Computed values

R-3m RbSmO2(0001) on P-3m1 MgI2(0001); r2SCAN+rVV10 with HSE06 band edges (remark: 4f levels left out); valence-band edge of RbSmO₂ above that of MgI₂: 3.33 eV; conduction-band edge of RbSmO₂ above that of MgI₂: 4.07 eV
Zn0.375Cd0.625S0.0625Se0.9375/AlAs0.5Sb0.5 on ZnS0.25Te0.75(110); HSE06 + SOC (remark: this method failed a lab check: barrier for electrons); conduction-band edge of AlAs₀.₅Sb₀.₅ above that of Zn₀.₃₇₅Cd₀.₆₂₅S₀.₀₆₂₅Se₀.₉₃₇₅: 0.895 eV
full-Heusler Co₂FeSi(110)/B2 ThTe(110) junction; r2SCAN+rVV10; work of separation W_sep: 2.78 J m-2; shortest distance across the interface: 2.68 angstrom; work function of Co₂FeSi minus that of ThTe: 2.36 eV
Rh/AlP(001); r2SCAN with HSE06 band edges (remark: this method failed a lab check: a barrier's change between two contacts on one III–V crystal; this method failed a lab check: a barrier's change between two nitrides or other such compounds on Si or Ge); n-type Schottky barrier height: 0.714 eV; p-type Schottky barrier height: 1.54 eV